First-principles data

DFT (LDA) gives ordered In1.5Al0.5O3 (space group R3, No. 146) a softest optical mode frequency at q = 0 (negative if unstable) of 138.5 cm^-1.
EAM (force field) predicts that TiWAl2 (space group Pmmm) has a softest optical mode frequency at q = 0 (negative if unstable) of -33.29 cm^-1.
DFT (r2SCAN) gives ordered AlP0.25As0.25Sb0.5 (space group Cm, No. 8) (under biaxial strain of +2% in the (100) plane) a softest optical mode frequency at q = 0 (negative if unstable) of 67.19 cm^-1.
Stillinger-Weber (force field) gives ZnCd2S2Se (space group P3m1, No. 156) a softest optical mode frequency at q = 0 (negative if unstable) of 69.85 cm^-1.
DFT (r2SCAN) predicts that KSnPBr2 (space group P-6m2) has a softest optical mode frequency at q = 0 (negative if unstable) of -214.1 cm^-1.
PW91 gives rutile SnO2 a softest optical mode frequency at q = 0 (negative if unstable) of 72.65 cm^-1.
r2SCAN+D3(BJ) predicts that BiSbSe2Te (space group R3m) has a softest optical mode frequency at q = 0 (negative if unstable) of 41.95 cm^-1.
PET-OMAD-S (machine-learned potential) gives InScYN3 (space group I4mm, No. 107) (biaxially strained by +2% in the (100) plane, cell otherwise fixed) a softest optical mode frequency at q = 0 (negative if unstable) of 80.15 cm^-1.
DFT-PBEsol gives HgZnSTe (space group P3m1) a softest optical mode frequency at q = 0 (negative if unstable) of 15.94 cm^-1.
PET-OMat-S (machine-learned potential) predicts that Mo3TaN4 (space group P-3m1, No. 164) has a softest optical mode frequency at q = 0 (negative if unstable) of 98.39 cm^-1.
MACE-MPA-0 (machine-learned potential) predicts that ordered Pb2Mo0.5W0.5CrO6 (space group I4/mmm, No. 139) (remark: not the ground state) has a softest optical mode frequency at q = 0 (negative if unstable) of -129.7 cm^-1.
DFT (r2SCAN) gives ordered In0.5Ga0.5Te (space group I4/mcm, No. 140) (under biaxial strain of +1.2% in the (001) plane) a softest optical mode frequency at q = 0 (negative if unstable) of -36.33 cm^-1.
DFT (r2SCAN) predicts that NbKO3 (space group P4mm, No. 99) (uniaxial [110] strain of -0.75%) has a softest optical mode frequency at q = 0 (negative if unstable) of -98.73 cm^-1, a mean electronic dielectric constant ε_∞ of 5.038 and a direction-averaged n(0) of 2.244. Experimentally, unstrained NbKO3 (Amm2) has an electronic permittivity of 4.69 and a refractive index of 2.3.
SevenNet-l3i5 (machine-learned potential) predicts that AuLiCl2 (space group Amm2, No. 38) (remark: doubtful: it relaxed to a cell whose proportions differ from the given one's by over 8%) has a softest optical mode frequency at q = 0 (negative if unstable) of -51.78 cm^-1.
MACE-MPA-0 (machine-learned potential) predicts that GaInO3 (space group R3c, No. 161) (uniaxial [0001] strain of +3%) has a softest optical mode frequency at q = 0 (negative if unstable) of 122.9 cm^-1.
PET-OMat-S (machine-learned potential) predicts that CdI2-type IrTe2 has a softest optical mode frequency at q = 0 (negative if unstable) of 114.8 cm^-1.